Crystal  Symmetry  Functional  Minimum optical phonon frequency ω_min at the Γ point (imaginary modes negative) [cm^-1]
Ag2CaBaAsP  C2/m, No. 12  MACE-MPA-0 (machine-learned potential)  51.07